compound & space group & case & theory & remark & result \\
\hline
TaWS2Se2 & P-3m1 & - & LDA (VWN) & - & density of electronic states g(E) within roughly 0.4 eV on either side of the Fermi level 0.346 states/eV per atom \\
CF-type CaAl2O4 & - & external pressure of 12 GPa & HSE06 & - & conduction-band effective mass 0.78 m_e \\
SrRu2S6 & P-31m & - & PBEsol+DMFT & - & largest local d moment surviving at long times in the paramagnet 0.000 Bohr magnetons; largest instantaneous d-shell moment m_inst 1.330 Bohr magnetons \\
rubidium potassium zinc phosphide (Rb2K2ZnP2) & R-3m & - & HSE06 & - & theoretical minimum direct energy gap 1.731 eV \\
palladium chromium telluride (PdCr2Te4) & C2/m & - & HSE06 & not the ground state & maximum spin magnetic moment on a single atom 3.344 Bohr magnetons \\
niobium fluoride (NbF5) & P4/n & external pressure of 3 GPa & vdW-DF & - & conduction-band effective mass 3.06 m_e \\
CdZn5Se4Te2 & P31m & +0.8% biaxial strain in the (0001) plane & PBEsol & - & directionally averaged hole effective mass (harmonic mean) 0.221 m_e; E_strain 0.946 meV per atom; average in-plane normal stress (+ tensile, − compressive) 0.886 GPa \\
YSc2Pd3 & P4/mmm & at 5 GPa & r2SCAN & - & volume change -3.980 % \\
Zr2BAs & Cmcm & - & MS1 & - & volume 16.7 Å^3/atom \\
C5FeO5 & C2/c & at 3 GPa & HSE06+D3(BJ) & - & theoretical minimum direct energy gap 4.755 eV \\
barium aluminum oxide (Ba2AlO4) & I4/mmm & in the Ba2InO4 lattice & r2SCAN & - & density of electronic states g(E) within roughly 0.2 eV on either side of the Fermi level 0.932 states/eV per atom \\
Sc2Co3Al intermetallic & P63/mmc & - & HSE06 & doubtful: a missing or small moment may come from starting with too little spin, or none & volume 13.8 Å^3/atom \\
K2SCl4I2 & I4/mmm & - & LDA & - & directionally averaged hole effective mass (harmonic mean) 0.784 m_e \\
Ag2HgSiSe2Te2 & Pm & - & PBEsol & - & volume 27.7 Å^3/atom \\
4Hc-TaSe2 & - & - & HSE06+D3(BJ) & - & density of electronic states g(E) within roughly 0.4 eV on either side of the Fermi level 0.509 states/eV per atom \\
cesium titanium sulfide (CsTiS2) & R3m & - & rVV10 & doubtful & density of electronic states g(E) within roughly 0.2 eV on either side of the Fermi level 0.483 states/eV per atom; average band velocity magnitude at E_F 1.761 10⁵ m/s \\
hafnium tantalum vanadium carbide (Hf5TaVC3) & P3m1 & external pressure of 1.5 GPa & PBEsol & - & density of electronic states g(E) within roughly 0.2 eV on either side of the Fermi level 0.582 states/eV per atom; spin polarisation of the electronic states near the Fermi level -0.27 %; maximum spin magnetic moment on a single atom 0.904 Bohr magnetons \\
HfRhCoGa intermetallic & F-43m & [110], [001] shear strain component = +3.6% & AM05 & - & magnetization M 0.20 μB per atom \\
magnesium indium sulfide (MgIn2S4) & P63mc & uniaxially strained by +1% along [1-100], zero transverse strain & LDA & - & theoretical minimum direct energy gap 0.482 eV \\
rubidium silver copper telluride (Rb2AgCuTe2) & P-6m2 & - & PBEsol & - & conduction-band effective mass 0.07 m_e \\
Nb3V3Fe2 intermetallic & Fmmm & Fmmm ordering, 50% unlike pairs & r2SCAN & - & volume 14.2 Å^3/atom \\
Ti6MoCu intermetallic & I4/mmm & - & r2SCAN+SOC & - & density of electronic states g(E) within roughly 0.4 eV on either side of the Fermi level 1.194 states/eV per atom \\
ordered Al0.25In0.125Ga0.625As0.875Sb0.125 & Pm & uniaxial strain ε = -0.5% along [001] & r2SCAN & - & cell parameter a 7.090 Å; b 4.090 Å; unit-cell parameter c 13.54 Å; mass density 4.997 g/cc; ⟨d_NN⟩ 2.475 Å; shortest center-to-vertex distance in the Ga coordination polyhedron 2.430 Å \\
CS2 & Cmce & at 1 GPa & rVV10 & doubtful & directionally averaged hole effective mass (harmonic mean) 0.859 m_e \\